a Si dangling bond (backed by three N) with P in place of the Si near the interface of Si3N4 on the polar faces of Al0.25Ga0.75N, 1.0 Å into the amorphous Si3N4 from interface 2, the N face, (000-1), of Al0.25Ga0.75N against Si3N4 | HISS (remark: one site in one model; a metastable level in HSE06; the defect moves or rebonds away from this site; the same calculation in HSE06 missed its lab check) | Fermi level position above the Al0.25Ga0.75N VBM where the stable charge state changes between +2 and +1 2.43 eV